Computed values

With HSE, we obtain for Ga on Zr's site next to Ta on Zr's site in monoclinic ZrO2 in P21/c (charge -1, spin 1/2, about C1 symmetry, nucleus: Zr with 7 O at 2.04 to 2.28 Å, 3.42 Å from the atom with the most spin) (remark: not checked against measurements) a quadrupole interaction constant eQV_zz/h for zirconium-91 of -22.0 MHz and a η_Q of 0.32.
With DD-PBE0 on HSE06 geometries, we obtain for F on O's site next to F on O's site in HfZrO4 in Pc (polar orthorhombic phase, Hf and Zr in alternate (001) planes, charge +1, spin 1/2, on the O site with 1 Hf and 2 Zr at a mean 2.11 Å and the O site with 2 Hf and 1 Zr at a mean 2.11 Å, about C1 symmetry, nucleus: Zr with 5 O at 2.13 to 2.22 Å and 2 F at 2.18 to 2.33 Å, with the most spin) (remark: not checked against measurements; this charge is never the stable one; the sign means little, as η is near 1) a quadrupole interaction constant eQV_zz/h for zirconium-91 of 47.6 MHz.